Calculated properties

## interstitial C near SiO2 on the (0001)/(000-1) faces of 4H-SiC, model 3, interface 2, 4H-SiC C face (000-1) against amorphous SiO2, 0.6 Å into the SiO2, coordinated by 1 C and 1 O at q = +2, by 1 C, 1 H, 1 O and 1 Si at q = -2
HSE06 results
remark: one site in one model; includes a wider rearrangement of the stack; a charge may be bound only by the small cell; this method missed its lab check
effective correlation energy U (charge 0): 3.40 eV

## N on O's site in amorphous Ga-Zn oxide (Ga:Zn = 2:1), at an O site originally bonded to Ga at 1.82 Å, Ga at 1.95 Å, Zn at 1.98 Å
HISS results
remark: a learned potential made the glass; not checked against measurements, and a related check on crystals missed; a single hole may be bound too weakly; one site in one model
effective correlation energy U: 0.46 eV

## oxygen interstitial in low-density a-InGaZnO4 with a density of 5.24 g cm⁻³, at a site where it rests at charge 0 as a peroxide ion, with O bonded to Ga at 1.99 Å, In at 2.21 Å, and O bonded to Zn at 2.07 Å, In at 2.25 Å, Zn at 2.29 Å
r2SCAN results
remark: a learned potential made the glass; not checked against measurements, and a related check on crystals missed; a single hole may be bound too weakly; one site in one model; includes a lasting rearrangement of the glass; a lower form of another sort isn't counted; the holes would rather be in the valence band
effective correlation energy U: -1.17 eV

## an In vacancy near the interface of Al2O3 on In-terminated InP(001), 1.2 Å into the InP from interface 1, the upper cation-terminated (001) face of InP against Al2O3, at a site bonded to 2 O + 2 P
TASK results
remark: one site in one model; the defect moves or rebonds away from this site; includes a wider rearrangement of the stack; not converged with the cell's size; a charge may be bound only by the small cell; the same calculation in HSE06 missed its lab check
effective correlation energy U (charge +2): -0.50 eV
effective correlation energy U (charge +1): 1.25 eV

## W_Hf near the a-HfO2/monolayer WSe2 interface, within a-HfO2, 3.4 Å beyond interface 1, first shell of 6 O
TASK results
remark: one site in one model; the same calculation in HSE06 missed its lab check
effective correlation energy U (charge +1): 0.41 eV
effective correlation energy U (charge 0): 0.81 eV
effective correlation energy U (charge -1): 0.29 eV

## As vacancy near the As-terminated In0.5Ga0.5As(001)/Al2O3 interface, interface 1, upper (001) surface of In0.5Ga0.5As, As-terminated, adjoining Al2O3: site 9.7 Å within In0.5Ga0.5As, bonded to 2 Ga + 2 In
HISS results
remark: one site in one model; the defect moves or rebonds away from this site; not converged with the cell's size; the same calculation in HSE06 missed its lab check
effective correlation energy U (charge -2): -0.37 eV

## oxygen vacancy near the a-La2O3/a-SiO2 interface, within a-La2O3, 3.1 Å beyond interface 1, first shell of 4 La
HSE06 results
remark: one site in one model; a charge may be bound only by the small cell; this method missed its lab check
effective correlation energy U (charge 0): 0.25 eV

## near-interface H_i at the GaN(0001)/HfO2 interface, 1.2 Å into the GaN from interface 1, the Ga face, (0001), of GaN against HfO2, bonded to 1 N at charge +1, bonded to 1 Ga + 1 Hf at charge -1
r2SCAN results
remark: one site in one model; includes a wider rearrangement of the stack; the H stays a proton, with its electrons on the stack's own atoms; its depth differs with its charge; the same calculation in HSE06 missed its lab check
effective correlation energy U (charge 0): -1.75 eV

## silicon vacancy near the interface of SiO2 with the (001) surface of relaxed Si0.5Ge0.5, z = 4.9 Å into Si0.5Ge0.5, with z = 0 at interface 2, site surrounded by 2 Ge and 2 Si nearest neighbours
HSE06 results
remark: one site in one model; a nearby site is lower; a lower state of another sort isn't counted; not converged with the cell's size; this method missed its lab check
effective correlation energy U (charge 0): 0.82 eV

## an O vacancy near the interface of amorphous SiO2 on β-Ga2O3(010), 5.3 Å into the β-Ga2O3 from interface 1, at a site bonded to 3 Ga
r2SCAN results
remark: one site in one model; the same calculation in HSE06 missed its lab check
effective correlation energy U (charge +1): -0.54 eV

## O_i near the o-HfO2(100)/a-SiO2 interface, 5.6 Å into the orthorhombic HfO2 from interface 2, bonded to 3 Hf + 1 O at charge 0, bonded to 3 Hf at charge -2
HISS results
remark: one site in one model; the same calculation in HSE06 missed its lab check
effective correlation energy U (charge -1): -1.26 eV

## near-interface H interstitial in SiO2/Si(001), 1.2 Å from interface 1 into the Si, q = +1: bonded to 2 Si, q = -1: bonded to 1 Si
HISS results
remark: one site in one model; the same calculation in HSE06 missed its lab check
effective correlation energy U (charge 0): 0.04 eV